First-principles data

r²SCAN+rVV10 predicts that MoSn5AlCd5Ag12Te12Se12 in C2 has a site magnetic moment (max.) of 1.84 μB and a magnetization of 0.02 T.

r2SCAN gives GaTi2N(011) surface in Cmcm a specific surface energy of 1.76 J/m^2.